Calculated properties

formula & symmetry & case & method & remark & result \\
\hline
tetragonal WSi2 & I4/mmm & neutral H interstitial, 27-atom cell & DFT (PBE) & - & density of states within about 0.4 eV of the Fermi level 0.155 states/eV per atom \\
MgScB4 & Pmmm & neutral Mg-site vacancy, 24-atom simulation cell & RPBE & - & density of states within about 0.4 eV of the Fermi level 0.206 states/eV per atom \\
Si4C & Cm & neutral Si-site vacancy (site 8 of 8), 30-atom simulation cell & GFN1-xTB (tight binding) & - & density of states within about 0.4 eV of the Fermi level 0.256 states/eV per atom \\
Si5C4Ge & Cm & neutral C vacancy (site 2 of 2), 30-atom cell & DFT (PBEsol) & - & density of states within about 0.4 eV of the Fermi level 0.118 states/eV per atom \\
Zr4C3N & Pm-3m & - & r2SCAN+rVV10 & - & density of states within about 0.4 eV of the Fermi level 0.197 states/eV per atom \\
Ti2AgCu & P4mm & - & DFT (PBEsol) & - & density of states within about 0.4 eV of the Fermi level 0.603 states/eV per atom \\
InRu & Pm-3m & Ti-on-In substitution, 1 of 16 replaced & DFT (PBEsol) & doubtful & density of states within about 0.4 eV of the Fermi level 0.872 states/eV per atom \\
NiCuAl2 & P4/mmm & - & DFT (PBE) & - & density of states within about 0.4 eV of the Fermi level 0.241 states/eV per atom \\
La3YSe4 & Pm-3m & - & vdW-DF & - & density of states within about 0.4 eV of the Fermi level 0.659 states/eV per atom; highest zone-centre vibration of the computed cell 171.9 cm⁻¹; energy of mixing from LaSe and YSe in the Fm-3m structure 31.02 meV/atom \\
TaRhTe3S & - & nanosheet & DFT (PBE) & doubtful & density of states within about 0.4 eV of the Fermi level 0.234 states/eV per atom \\
HfTa2Mo2C5 & C2/m & neutral C interstitial, 30-atom cell & RPBE & - & density of states within about 0.4 eV of the Fermi level 0.359 states/eV per atom \\
AlB2-type HfB2 & - & - & DFT (PBEsol) & - & density of states within about 0.4 eV of the Fermi level 0.098 states/eV per atom \\
CrMoN2 & Pmm2 & - & DFT (PBE) & doubtful & density of states within about 0.4 eV of the Fermi level 0.668 states/eV per atom \\
Ca3LaSn2 & P-3m1 & - & r2SCAN meta-GGA & - & density of states within about 0.4 eV of the Fermi level 0.497 states/eV per atom \\
MoP & P3m1 & neutral Mo-site vacancy, 36-atom simulation cell & DFT (PBE) & - & density of states within about 0.4 eV of the Fermi level 0.416 states/eV per atom \\
rock-salt ScP & Fm-3m & Zr-on-Sc substitution, 25% Zr substitution & DFT (PBEsol) & - & density of states within about 0.4 eV of the Fermi level 0.222 states/eV per atom \\
SrPd2As2 & P4/mmm & - & DFT (PBE) & - & density of states within about 0.4 eV of the Fermi level 0.426 states/eV per atom \\
Cu3Ni & Pm-3m & - & LAK & doubtful & density of states within about 0.4 eV of the Fermi level 0.541 states/eV per atom \\
PtTe2 & P-3m1 & Bi substituting for Te, 1 in 18 & r2SCAN+D3(BJ) & doubtful: the average over energy may be far from the value at the Fermi level itself, and can even change the other way & density of states within about 0.4 eV of the Fermi level 0.321 states/eV per atom \\
YAu4Ag & F-43m & neutral Y-on-Au antisite, 24-atom simulation cell & DFT (PBEsol) & - & density of states within about 0.4 eV of the Fermi level 0.420 states/eV per atom \\
PbSnSSe & P3m1 & Cl-on-Se substitution, 1 of 9 replaced & DFT-LDA & doubtful & density of states within about 0.4 eV of the Fermi level 0.135 states/eV per atom \\
NiCo2S4 & Fd-3m & - & DFT-LDA & - & density of states within about 0.4 eV of the Fermi level 0.559 states/eV per atom \\
MgZn2-type ZrRe2 & - & - & rSCAN & - & density of states within about 0.4 eV of the Fermi level 0.864 states/eV per atom \\
VMo3N4 & P-3m1 & F substituting for N (next to 6 Mo), under -1% of biaxial strain in the (0001) plane, 25% F & DFT-LDA & - & density of states within about 0.4 eV of the Fermi level 0.504 states/eV per atom \\
Pt7Au & Fm-3m & - & DFT (PBEsol) & - & density of states within about 0.4 eV of the Fermi level 1.292 states/eV per atom \\
PdCo2Si6 & P-3m1 & - & DFT (PBEsol) & - & density of states within about 0.4 eV of the Fermi level 0.280 states/eV per atom \\
RhAsI & P3m1 & Se-on-As substitution, 1 of 9 replaced & rev-vdW-DF2 & - & density of states within about 0.4 eV of the Fermi level 0.421 states/eV per atom \\
MnFePtNi9 & Amm2 & - & DFT (PBEsol) & - & density of states within about 0.4 eV of the Fermi level 1.169 states/eV per atom; spin polarisation near the Fermi level -33.92 %; largest spin moment on one atom 3.194 μB; energy of mixing from Mn2PtNi9 and Fe2PtNi9 in the Cmmm structure 0.225 meV/atom \\
NaFeAs & P4/nmm & neutral Na vacancy, 24-atom cell & DFT (PBE) & - & density of states within about 0.4 eV of the Fermi level 0.684 states/eV per atom; spin polarisation near the Fermi level -12.23 %; largest spin moment on one atom 0.316 μB \\
Re3MoO12 & Im-3m & neutral O vacancy (next to 1 Mo and 1 Re), 32-atom cell & DFT-LDA & doubtful & density of states within about 0.4 eV of the Fermi level 0.251 states/eV per atom \\
TiTaAl6 & P4/mmm & - & LAK & - & density of states within about 0.4 eV of the Fermi level 0.281 states/eV per atom \\
AgAlTe2 & R-3m & Bi-on-Te substitution, 1 of 14 replaced & DFT (PBE) & - & density of states within about 0.4 eV of the Fermi level 0.372 states/eV per atom \\